Simulation summary

Task: estimate the PET-OMAD-S (machine-learned potential) result for Lu replacing Sn in fluorite-type PtSn<sub>2</sub> (substitution level 1/16).
Answer: substitution energy -1.7 eV

Q: What does BLYP give for Cd replacing Ga in Mg<sub>2</sub>PtGaO<sub>6</sub> (R3, No. 146) (substitution level 1/4) (remark: doubtful: it includes the strain energy of another functional's geometry)?
A: The substitution energy is 3.0 eV.

Q: What does GAM give for Mn replacing In (site 1 of 2) in ε-InSe (substitution level 1/16) (remark: doubtful: it includes the strain energy of another functional's geometry)?
A: The substitution energy is 0.4 eV.

Q: What does r²SCAN give for Sn substituting for Bi in Cu3BiSe4 (I-42m) (1 in 4)?
A: The substitution energy is -0.9 eV.

Task: estimate the r²SCAN+D3(BJ)+SOC result for Se substituting for Te (site 7 of 7) in MgHg6Te7 (Cm) (1 in 21) (remark: doubtful: it includes the strain energy of another functional's geometry).
Answer: substitution energy -0.1 eV

Q: What does HSE give for Cd substituting for Au in Ba2LaAu (P4mm) (1 in 8)?
A: The substitution energy is 0.9 eV.

Task: estimate the PET-OMat-S (machine-learned potential) result for Ag replacing Cu in La<sub>2</sub>Pd<sub>2</sub>Cu (C2/m, No. 12) (substitution level 1/6).
Answer: substitution energy -0.2 eV

Task: estimate the r²SCAN result for Ti substituting for Sc in Sc2C (P-3m1) (1 in 18).
Answer: substitution energy 0.1 eV

Q: What does r²SCAN give for Se substituting for Te (8-fold site) in Ni6SbTe2 (I4mm) (1 in 8)?
A: The substitution energy is 0.0 eV.

Task: estimate the r²SCAN result for P replacing Te (site 2 of 2) in Cd<sub>5</sub>SeTe<sub>4</sub> (I-4m2, No. 119) (substitution level 1/12).
Answer: substitution energy 1.8 eV

Q: What does LDA give for P replacing C in LaCO (C2/m, No. 12) (substitution level 1/8) (remark: doubtful: it includes the strain energy of another functional's geometry)?
A: The substitution energy is 1.0 eV.

Q: What does SevenNet-0 (machine-learned potential) give for C replacing N (site 1 of 6) in Sc<sub>4</sub>InAlN<sub>6</sub> (Pmm2, No. 25) (substitution level 1/24)?
A: The substitution energy is 2.6 eV.

Task: estimate the HSE result for Cd replacing In in SrPtIn (P31m, No. 157) (substitution level 1/9).
Answer: substitution energy 0.3 eV

Task: estimate the r²SCAN result for Sn replacing Sb (site 3 of 3) in Ga<sub>2</sub>AlAsSb<sub>2</sub> (P2, No. 3) (substitution level 1/8).
Answer: substitution energy 0.9 eV

Task: estimate the MACE-MPA-0 (machine-learned potential) result for Au substituting for Ru in YRuP (P-62m) (1 in 9).
Answer: substitution energy 0.5 eV

Q: What does HSE give for Sr replacing Ba (site 1 of 2) in 6H-BaRuO<sub>3</sub> (substitution level 1/6)?
A: The substitution energy is 0.1 eV.

Task: estimate the r²SCAN+D3(BJ)-ATM result for F substituting for O in Ca4IrO6 (R-3c) (1 in 24) (remark: doubtful: it includes the strain energy of another functional's geometry).
Answer: substitution energy -1.1 eV

Task: estimate the GGA-PBEsol result for Ta replacing vanadium (site 3 of 5) in V<sub>11</sub>Ru (C2/m, No. 12) (substitution level 1/22).
Answer: substitution energy 0.3 eV

Task: estimate the PET-OMAD-S (machine-learned potential) result for Cu replacing Ti in TiPd<sub>2</sub> (I4/mmm, No. 139) (substitution level 1/9).
Answer: substitution energy 1.6 eV

Task: estimate the r²SCAN result for Ge replacing Al in In<sub>5</sub>AlN<sub>5</sub>As (P3m1, No. 156) (substitution level 1/4).
Answer: substitution energy 3.2 eV

Q: What does PET-OMat-S (machine-learned potential) give for In replacing Ga in Ga<sub>2</sub>Se<sub>2</sub>Te (I4<sub>1</sub>md, No. 109) (substitution level 1/12)?
A: The substitution energy is 0.1 eV.

Q: What does HSE give for Ca replacing Cu in L12 AuCu<sub>3</sub> (substitution level 1/24)?
A: The substitution energy is 0.2 eV.

Q: What does r²SCAN give for W replacing Mo in Zr<sub>2</sub>MoCu (Fm-3m, No. 225) (substitution level 1/8)?
A: The substitution energy is 0.4 eV.

Task: estimate the LDA result for Nb replacing Ti in TiSnS<sub>2</sub>Se<sub>2</sub> (P-3m1, No. 164) (substitution level 1/4) (remark: doubtful: it includes the strain energy of another functional's geometry).
Answer: substitution energy 0.9 eV

Task: estimate the GGA-PBEsol result for Ni replacing Si in MgSiO<sub>3</sub> post-perovskite (substitution level 1/6) (remark: doubtful: two programs disagree under PBEsol).
Answer: substitution energy 5.9 eV

Task: estimate the GGA-PBEsol result for O replacing N (site 3 of 8) in InGa<sub>4</sub>Al<sub>3</sub>N<sub>8</sub> (Pm, No. 6) (substitution level 1/16).
Answer: substitution energy -0.9 eV

Q: What does HSE give for S substituting for O in YAsO (Cm) (1 in 10) (remark: doubtful: it includes the strain energy of another functional's geometry)?
A: The substitution energy is 4.4 eV.

Q: What does PET-OMAD-S (machine-learned potential) give for Cd replacing Ga in GaAl<sub>3</sub>Sb<sub>4</sub> (P3m1, No. 156) (substitution level 1/4)?
A: The substitution energy is 0.6 eV.

Q: What does HSE give for As substituting for S (site 1 of 2) in KIrS2 (R3m) (1 in 14) (remark: doubtful: it includes the strain energy of another functional's geometry)?
A: The substitution energy is 1.8 eV.

Task: estimate the AM05 result for Cd replacing In in famatinite-type InGa<sub>3</sub>P<sub>4</sub> (I-42m, No. 121) (substitution level 1/4) (remark: doubtful: it includes the strain energy of another functional's geometry).
Answer: substitution energy 1.0 eV

Task: estimate the PET-OMat-S (machine-learned potential) result for Se replacing S in Zr<sub>2</sub>PdS<sub>4</sub> (I4<sub>1</sub>/amd, No. 141) (substitution level 1/16) (remark: doubtful).
Answer: substitution energy 0.4 eV

Q: What does HSE06+D3(BJ) give for Li replacing Ti in ZrTiSe<sub>4</sub> (P2/m, No. 10) (substitution level 1/4) (remark: doubtful: this method may have relaxed the cell to another structure than the given one)?
A: The substitution energy is 3.5 eV.